Formula  Space group  Case  Theory  Remark  Result
SnHfO4  I4_1/a, No. 88  -  optB86b-vdW  doubtful  hole mass (harmonic mean over directions) 2.185 m_e
AlInSc2O6  R3, No. 146  -  DFT (LDA)  doubtful  hole mass (harmonic mean over directions) 1.727 m_e
HfZrSr2O6  P4mm, No. 99  -  DFT-PBEsol  doubtful  hole mass (harmonic mean over directions) 1.347 m_e
Zn2CdTe3  C222_1, No. 20  (100) in-plane biaxial strain of +1.5%  DFT-PBE  -  hole mass (harmonic mean over directions) 0.159 m_e; energy relative to the unstrained cell 2.063 meV/atom; mean in-plane stress, positive in tension 0.742 GPa
ZnMgSi4O10  Amm2, No. 38  -  DFT-PBE  -  hole mass (harmonic mean over directions) 3.340 m_e; shear modulus (Hill average) 81.05 GPa; Young's modulus (Hill average) 210.2 GPa; Poisson's ratio (Hill average) 0.296; longitudinal speed of sound in a polycrystal 8.566 km/s
Na2GeS3  Cmc2_1, No. 36  -  DFT (LDA)  -  hole mass (harmonic mean over directions) 1.290 m_e
SnSiO4  Cmmm, No. 65  applied [001]–[010] shear of +4.5%  rev-vdW-DF2  -  hole mass (harmonic mean over directions) 1.546 m_e; energy relative to the unstrained cell 4.571 meV/atom; shear stress 3.177 GPa
HfBaSi3O9  P-6c2, No. 188  (0001) in-plane biaxial strain of +0.8%  BLYP  -  hole mass (harmonic mean over directions) 2.774 m_e